First-principles data

When SiGeO4 (C2221) is calculated with PBE0 (remark: doubtful: it includes the strain energy of another functional's geometry), the SiO₂–GeO₂ mixing energy (P41212 endmembers as reference) is 14.99 meV atom⁻¹.
We ran MACE-MPA-0+D3(BJ) (machine-learned potential) on GeO₈Si₃ (#5) and found that its SiO₂–GeO₂ mixing energy (P41212 endmembers as reference) is 4.216 meV atom⁻¹.
We ran MACE-MPA-0 (machine-learned potential) on SiGe3O8 (C2) and found that its SiO₂–GeO₂ mixing energy (P41212 endmembers as reference) is 5.099 meV atom⁻¹.